Computed values

At the r2SCAN meta-GGA level, monoclinic AgPtMg in C2/m shows a Pt 5d orbital occupancy per atom of 9.4, an occupied Pt 5d band centre relative to E_F of -2.95 eV, an Ag 4d orbital occupancy per atom of 9.9 and an occupied Ag 4d band centre relative to E_F of -4.91 eV.
At the r2SCAN meta-GGA level, hexagonal Al12Rh4Sr3 in P6_3/mmc shows a Rh 4d orbital occupancy per atom of 8.5, an occupied Rh 4d band centre relative to E_F of -2.99 eV, an Al 3p orbital occupancy per atom of 2.2 and an occupied Al 3p band centre relative to E_F of -3.46 eV.
According to r2SCAN meta-GGA, monoclinic AgMnSe2O8 in C2/m has an Ag 4d orbital occupancy per atom of 9.9, an occupied Ag 4d band center relative to the valence band maximum of -1.16 eV, a Mn 3d orbital occupancy per atom of 4.9, an occupied Mn 3d band center relative to the valence band maximum of -3.36 eV, a Se 4p orbital occupancy per atom of 1.4 and an occupied Se 4p band center relative to the valence band maximum of -6.98 eV.
At the r2SCAN meta-GGA level, tetragonal SnRh5Sc2Si2 in P4/mbm shows a Sn 5p orbital occupancy per atom of 2.7, an occupied Sn 5p band centre relative to E_F of -3.97 eV, a Si 3p orbital occupancy per atom of 2.7 and an occupied Si 3p band centre relative to E_F of -4.85 eV.
At the r2SCAN meta-GGA level, Sr10N5Br4Cl in R-3m shows a N 2p orbital occupancy per atom of 4.9, an occupied N 2p band center relative to the valence band maximum of -0.31 eV, a Br 4p orbital occupancy per atom of 5.7, an occupied Br 4p band center relative to the valence band maximum of -4.17 eV, a Cl 3p orbital occupancy per atom of 5.8 and an occupied Cl 3p band center relative to the valence band maximum of -4.88 eV.
According to r²SCAN+rVV10, monoclinic UScRb2Se4 in P2/m has a Se 4p orbital occupancy per atom of 4.8 and an occupied Se 4p band centre relative to E_F of -3.53 eV.
At the r2SCAN meta-GGA level, monoclinic CoSc2As in P2_1/m shows an As 4p orbital occupancy per atom of 4.1 and an occupied As 4p band centre relative to E_F of -3.87 eV.
According to r²SCAN+rVV10, C6H7BrN2O3Pb in P21/c has a Br 4p orbital occupancy per atom of 5.5 and an occupied Br 4p band center relative to the valence band maximum of -1.37 eV.
At the r2SCAN meta-GGA level, WFeIr2 in Pmmm shows a W 5d orbital occupancy per atom of 4.9, an occupied W 5d band centre relative to E_F of -3.48 eV, a Fe 3d orbital occupancy per atom of 6.6, an occupied Fe 3d band centre relative to E_F of -3.09 eV, an Ir 5d orbital occupancy per atom of 7.9 and an occupied Ir 5d band centre relative to E_F of -3.54 eV.
According to r²SCAN+rVV10, triclinic C10H14N2O4S in P-1 has a N 2p orbital occupancy per atom of 3.7, an occupied N 2p band center relative to the valence band maximum of -4.98 eV, a S 3p orbital occupancy per atom of 3.7 and an occupied S 3p band center relative to the valence band maximum of -3.42 eV.
At the r2SCAN meta-GGA level, orthorhombic InPd2La2 in Immm shows an In 5s orbital occupancy per atom of 1.2, an occupied In 5s band centre relative to E_F of -5.68 eV, an In 5p orbital occupancy per atom of 2.2 and an occupied In 5p band centre relative to E_F of -1.79 eV.
At the r2SCAN meta-GGA level, monoclinic iodic anhydride (I2O5) in P2_1/c shows an I 5p orbital occupancy per atom of 2.2, an occupied I 5p band center relative to the valence band maximum of -4.96 eV, an O 2p orbital occupancy per atom of 4.9 and an occupied O 2p band center relative to the valence band maximum of -2.17 eV.
According to r2SCAN meta-GGA, orthorhombic NiNb6C4 in Cmcm has a Nb 4d orbital occupancy per atom of 4.0, an occupied Nb 4d band centre relative to E_F of -3.51 eV, a Ni 3d orbital occupancy per atom of 8.7, an occupied Ni 3d band centre relative to E_F of -2.41 eV, a C 2p orbital occupancy per atom of 3.2 and an occupied C 2p band centre relative to E_F of -4.47 eV.
According to r2SCAN meta-GGA, tetragonal PtNi2Si in I4/mcm has a Ni 3d orbital occupancy per atom of 8.9, an occupied Ni 3d band centre relative to E_F of -2.00 eV, a Pt 5d orbital occupancy per atom of 9.0, an occupied Pt 5d band centre relative to E_F of -4.34 eV, a Si 3p orbital occupancy per atom of 2.9 and an occupied Si 3p band centre relative to E_F of -5.37 eV.
At the r2SCAN meta-GGA level, orthorhombic GaZn3Rh3 in Cmmm shows a Ga 4p orbital occupancy per atom of 2.4 and an occupied Ga 4p band centre relative to E_F of -3.68 eV.
At the r2SCAN meta-GGA level, monoclinic lanthanum orthotantalate (LaTaO4) in P2/c shows a La 5d orbital occupancy per atom of 1.1, an occupied La 5d band center relative to the valence band maximum of -2.63 eV, a La 4f orbital occupancy per atom of 0.2, an occupied La 4f band center relative to the valence band maximum of -1.62 eV, a Ta 5d orbital occupancy per atom of 2.3 and an occupied Ta 5d band center relative to the valence band maximum of -3.29 eV.